{"compound": "Al₃CuRu₂", "space_group": "Cmmm, no. 65", "method": "G0W0@r2SCAN", "lifetime of electrons at 2 eV by G0W0 [fs]": 6.2, "inelastic mean free path of electrons at 2 eV by G0W0 [nm]": 3.8, "inelastic mean free path of electrons at 5 eV by G0W0 [nm]": 1.9, "lifetime of holes at 2 eV by G0W0 [fs]": 7.1, "inelastic mean free path of holes at 2 eV by G0W0 [nm]": 1.7}
{"compound": "ThBi2", "space_group": "P4/nmm", "system": "start: r²SCAN", "method": "G0W0@r2SCAN", "lifetime of electrons at 2 eV by G0W0 [fs]": 21.9, "inelastic mean free path of electrons at 2 eV by G0W0 [nm]": 2.2, "lifetime of holes at 2 eV by G0W0 [fs]": 5.4, "inelastic mean free path of holes at 2 eV by G0W0 [nm]": 1.9, "inelastic mean free path of electrons at 5 eV by G0W0 [nm]": 0.6}
{"compound": "Cu2In3Al", "space_group": "P4/nmm", "method": "G0W0@r2SCAN", "lifetime of electrons at 2 eV by G0W0 [fs]": 13.4, "inelastic mean free path of electrons at 2 eV by G0W0 [nm]": 13.6, "inelastic mean free path of electrons at 5 eV by G0W0 [nm]": 3.5, "lifetime of holes at 2 eV by G0W0 [fs]": 10.9, "inelastic mean free path of holes at 2 eV by G0W0 [nm]": 9.4}
{"compound": "NbTi", "space_group": "Cmmm, no. 65", "method": "G0W0@r2SCAN", "lifetime of electrons at 2 eV by G0W0 [fs]": 5.0, "inelastic mean free path of electrons at 2 eV by G0W0 [nm]": 2.6, "inelastic mean free path of electrons at 5 eV by G0W0 [nm]": 0.6, "lifetime of holes at 2 eV by G0W0 [fs]": 2.7, "inelastic mean free path of holes at 2 eV by G0W0 [nm]": 1.0}